{"compound": "K on Al in CHA-type silica with 3 Ge", "method": "r2SCAN-D4", "energy released on binding N2 [kJ mol⁻¹]": 25.2, "energy released on binding CO2 [kJ mol⁻¹]": 43.9, "pore-limiting diameter (PLD) [Å]": 3.5}